Calculated properties

[HSE06 with spin–orbit coupling] galena (PbS) (Fm-3m): undoped Seebeck coefficient α at room temperature (scattering rate ∝ DOS) = 23 μV/K, undoped Seebeck coefficient α at 600 K (scattering rate ∝ DOS) = 10 μV/K, undoped Seebeck coefficient α at 900 K (scattering rate ∝ DOS) = 1 μV/K
[r²SCAN+U] BiNi2ScO6 (#146): Bi c-axis RMS displacement at 298 K = 0.059 angstrom, r.m.s. amplitude of thermal vibration of Bi transverse to the c-axis at T = 298 K = 0.055 angstrom, Ni c-axis RMS displacement at 298 K = 0.069 angstrom, r.m.s. amplitude of thermal vibration of Ni transverse to the c-axis at T = 298 K = 0.065 angstrom, Sc c-axis RMS displacement at 298 K = 0.067 angstrom, r.m.s. amplitude of thermal vibration of Sc transverse to the c-axis at T = 298 K = 0.065 angstrom
[r²SCAN and r²SCAN+rVV10] BaSr2As2 (#164): ε_∞ = 6.53, ε_0 − ε_∞ = 7.79, refractive index (RI) = 2.56, birefringence = 0.069, electronic zero-frequency reflectivity R(0) = 0.191, electronic dipole polarizability = 27.7 Å³ per formula unit
[r²SCAN] Ca2ZnSnO5 (Cmc21): root-mean-square displacement of tin atoms along a at 298 K = 0.059 angstrom, Sn rms displacement from equilibrium along b, ⟨u_b²⟩^(1/2), at 298 K = 0.065 angstrom, Sn c-axis RMS displacement at 298 K = 0.075 angstrom, root-mean-square displacement of oxygen atoms along a at 298 K = 0.079 angstrom, O rms displacement from equilibrium along b, ⟨u_b²⟩^(1/2), at 298 K = 0.080 angstrom, O c-axis RMS displacement at 298 K = 0.097 angstrom
[HSE06] SmN (#225), hole transport: Seebeck coefficient α for a doping density of 1e+18/cm³ at room temperature = 509 μV/K, Seebeck coefficient α for a doping density of 1e+19/cm³ at room temperature = 313 μV/K, Seebeck coefficient α for a doping density of 1e+20/cm³ at room temperature = 137 μV/K, Seebeck coefficient α for a doping density of 1e+21/cm³ at room temperature = 64 μV/K
[r²SCAN+U] MgCrV(PO4)2F2 (P-1), at 300 K: median mean free path of heat-carrying phonons = 16 nm, median velocity of the phonons responsible for heat conduction = 3.5 km/s, median relaxation time τ of the heat carriers = 4.7 ps
[r²SCAN with spin–orbit coupling] anti-Ruddlesden-Popper Sr4P2O (#139): Seebeck coefficient along a at zero doping and T = 900 K = -543 μV/K, S_c (undoped, 900 K) = -368 μV/K
[r²SCAN with spin–orbit coupling] Ba3SeS2 (Immm), holes: Seebeck coefficient α for a doping density of 1e+18/cm³ at room temperature = 595 μV/K, Seebeck coefficient α for a doping density of 1e+19/cm³ at room temperature = 399 μV/K, Seebeck coefficient α for a doping density of 1e+20/cm³ at room temperature = 224 μV/K, Seebeck coefficient α for a doping density of 1e+21/cm³ at room temperature = 97 μV/K